Calculated properties

tetragonal CaGaAlSe4 (space group P4/nbm, no. 125), (310) slab by r2SCAN+rVV10 -> surface energy γ 0.5 J/m²
tetragonal Zr5Hg3 (space group P4/mmm, no. 123) by r²SCAN (remark: the magnetic order is undecided) -> net magnetization 0.0 μB/atom
trigonal PbGeTeO6 (space group P312, no. 149) by r2SCAN+rVV10 -> G 54 GPa, Young's modulus 142 GPa
triclinic HgGe2O5 (space group P-1, no. 2), (001) slab by r²SCAN (remark: may be polar) -> surface energy γ 1.7 J/m²
tetragonal MgZnS2 (space group P-4m2, no. 115) by HSE06 -> calculated bandgap energy 3.8 eV
cubic Zr6PdZn (space group Pm-3, no. 200) by r²SCAN -> average volume per atom 21 Å³/atom
monoclinic As4Te4 (space group P2_1/c, no. 14) by r2SCAN+rVV10 -> formation energy per atom 0.1 eV per atom
orthorhombic Na2AuSb (space group Cmcm, no. 63) by r2SCAN+rVV10 -> G 16 GPa, Young's modulus 41 GPa
rhombohedral Tl2Mg3Cl8 (space group R-3m, no. 166) by r2SCAN+rVV10 -> ρ_calc 3.66 g/cm³, decomposition energy (negative if stable) 43 meV atom⁻¹, cohesive energy 3.48 eV per atom
Mg6TiO8 (space group Fm-3m) by r²SCAN -> average volume per atom 10 Å³/atom
Sc2ZrAg (space group Fm-3m), (111) surface by r²SCAN -> WF 3.4 eV
orthorhombic Na4Ba3As4 (space group Immm, no. 71) by HSE06 -> calculated lowest direct bandgap 0.76 eV
MnPt2Al4 (space group R-3m) by r2SCAN+rVV10 -> G 75 GPa, Young's modulus 192 GPa
rhombohedral In6TeO12 (space group R-3, no. 148) by r²SCAN -> ε_elec from r2SCAN 4.32
pyrochlore Lu2Ru2O7, bands: r2scan, kelvin: 600 by r2SCAN+DMFT on the frontier bands at 600 K, paramagnetic -> paramagnetic DMFT energy gap in a low-energy model of the frontier bands 1.2 eV, screened local moment along a single axis in paramagnetic frontier-band DMFT 2 μ_B
rhombohedral KZr2(AsO4)3 (space group R-3c, no. 167) by r²SCAN -> formation energy per atom -2.3 eV per atom
tetragonal MgMo2O4 (space group I-4m2, no. 119) by r²SCAN -> average volume per atom 11 Å³/atom
tetragonal Ag2HgGeTe4 (space group I-42m, no. 121) by r2SCAN+rVV10 -> net magnetization 0.0 μB/atom
orthorhombic Er2Mg3In3 (space group Pmmm, no. 47) by r2SCAN+rVV10 -> G 39 GPa, Young's modulus 96 GPa
tetragonal Co5Os11 (space group P4/mmm, no. 123) by r²SCAN -> minimum site-exchange energy of two unlike atoms -0.25 eV
Cu4SbP10 (space group R3m), (10-11) surface by the study of adsorption in HSE06 (starting from r2SCAN's structures) -> DFT-HSE06 adsorption energy of atomic hydrogen -0.254 eV, HSE06 adsorption energy of CO -0.74 eV, HSE06 adsorption energy difference E_ads(H) − E_ads(CO) 0.49 eV
orthorhombic CaPd2Si (space group Pnma, no. 62), (110) slab by r²SCAN -> WF 3.6 eV
orthorhombic Sc5W2C7 (space group Cmmm, no. 65) by r2SCAN+rVV10 -> ρ_calc 6.43 g/cm³, decomposition energy (negative if stable) -40 meV atom⁻¹, cohesive energy 7.15 eV per atom, total density of states (TDOS) at E_F 0.20 per eV per atom
Zr8C4O3 (space group C2/m) by r²SCAN (remark: 86% if the elements aren't told apart) -> surface area fraction of the dominant form on the equilibrium crystal shape 30 %